Simulation summary

Crystal; Space group; Case; Functional; Remark; Result
amorphous Ga2O3; -; reaction Ga-O + NH3 → Ga-NH2 + H-O of one molecule with one Ga-O bond, at one 1.79 Å bond picked for a low transition state and for a low product, with the attacked Ga bonded to 4 O, and the leaving O to 2 Ga at an angle of 103° to the bond; r²SCAN on r²SCAN+rVV10 geometries; "not checked against measurements; a learned potential made the glass; other bonds change too; the search is unsure in glasses with a metal; includes a lasting rearrangement of the glass"; relative energy ΔE of the reactant complex (free gas + empty glass = 0) -0.84 eV
alpha-Al2O3; R-3c, rhombohedral; Mg at the Al position neighboring F at the O position (MgAl–FO), charge -1, spin 1/2, about C1 symmetry, nucleus: Al with 5 O at 1.83 to 2.00 Å, 2.69 Å from the atom with the most spin; HSE06; "this charge is never the stable one; the isotropic part lacks core polarization"; "smallest-magnitude principal value of the ²⁷Al hyperfine tensor 198 MHz; principal ²⁷Al hyperfine coupling of second-largest magnitude 198 MHz; aluminum-27 A-tensor principal value with the largest magnitude 229 MHz"
wurtzite AlN; -; Hf at the Al position neighboring Ca at the Al position (HfAl–CaAl), charge -1, spin 1/2, about C1 symmetry, nucleus: Al with 4 N at 1.84 to 1.93 Å, 3.07 Å from the atom with the most spin; r²SCAN on HSE06 geometries; the isotropic part lacks core polarization; "²⁷Al Fermi contact coupling A_iso -3.14 MHz; axial part b of the aluminum-27 hyperfine interaction (A∥ = A_iso + 2b) 6.39 MHz"
amorphous Ga-Zn oxide (Ga:Zn = 2:1); -; O atom (bonded to 2 Ga and 1 Zn at 1.83 to 1.97 Å), defect-free, quenched sample 5; LAK on r²SCAN geometries; "such values missed their lab check; a learned potential made the glass"; ¹⁷O QCC (C_Q) 4.75 MHz